DFT results

rutile niobium dioxide (P4_2/mnm), (110) surface plane, outermost layer O, subsurface Nb2O2 / r2SCAN / WF 3.85 eV
YAl2Si2 (P-3m1), (0001) surface plane, outermost layer Al, subsurface Si / r2SCAN / WF 4.20 eV
CaGaN (P4/nmm), (100) surface plane, outermost layer CaGaN, subsurface CaGaN / r2SCAN / WF 3.30 eV
Sc2Ir5SiB2 (P4/mbm), (100) surface, ending in B over Ir / r2SCAN / WF 5.17 eV
Ba3Ge2N2 (P2_1/m), (001) surface plane, outermost layer Ba, subsurface N / r2SCAN+rVV10 / WF 1.52 eV
Ba2Ir3O9 (I23), (110) surface plane, outermost layer O, subsurface Ir / r2SCAN / WF 3.95 eV
EuRu2Ge2 (I4/mmm), (001) surface plane, outermost layer half a plane of Eu, subsurface Ge / r2SCAN / WF 2.54 eV
BaBi2O5 (Cmcm), (010) surface plane, outermost layer 2 O, subsurface Ba / r2SCAN / WF 4.65 eV
Ba3Pd3In (Cmcm), (001) surface plane, outermost layer Ba, subsurface Pd / r2SCAN / WF 2.11 eV
MnFe4B2P (I4/mcm), (101) surface plane, outermost layer Fe, subsurface B / r2SCAN / WF 4.27 eV
fluorite-type PtSn2, (100) surface plane, outermost layer Pt, subsurface 2 Sn / r2SCAN / WF 4.60 eV
RbMg4Mn6O15 (Im-3m), (110) surface plane, outermost layer RbMg2O2 (out of RbMg2O3), subsurface 2 Mn / r2SCAN / WF 2.10 eV
Fe2P-type Mn2P (P-62m), (0001) surface, ending in Mn3P2 over Mn3P / r2SCAN / WF 4.44 eV
Sc6NiTe2 (P-62m), (0001) surface plane, outermost layer Sc3Te2, subsurface Sc3Ni / r2SCAN / WF 3.37 eV
CaCu5-type YFe5 (P6/mmm), (10-11) surface plane, outermost layer half a plane of Fe, subsurface Fe and YFe2 / r2SCAN / WF 3.89 eV
FeCo3Al2 (P4/mmm), (100) surface plane, outermost layer 3 Co, subsurface FeAl2 / r2SCAN / WF 4.19 eV
La6In2CO (Fm-3m), (111) surface plane, outermost layer half a plane of O, subsurface La3In / r2SCAN / WF 3.14 eV
Sc7AsS5 (Cmcm), (010) surface plane, outermost layer 2 Sc, subsurface 2 Sc and As / r2SCAN / WF 3.80 eV
Pt5GaP (P4/mmm), (100) surface plane, outermost layer half a plane of Pt2Ga, subsurface Pt3P / r2SCAN / WF 4.93 eV
SrPd2Ge2 (I4/mmm), (101) surface, ending in half a plane of Sr over Pd / r2SCAN / WF 2.60 eV
YCu2 (Imma), (011) surface plane, outermost layer YCu, subsurface Cu / r2SCAN / WF 3.02 eV
Ag2Mn3V3O12 (C2/c), (001) surface plane, outermost layer O, subsurface O and MnVO / r2SCAN / WF 5.14 eV
SrAu2Sn2 (P4/nmm), (100) surface plane, outermost layer SrAu2Sn2, subsurface SrAu2Sn2 / r2SCAN / WF 3.97 eV
LaRu3B2 (P6/mmm), (10-10) surface plane, outermost layer LaRu, subsurface B / r2SCAN / WF 3.60 eV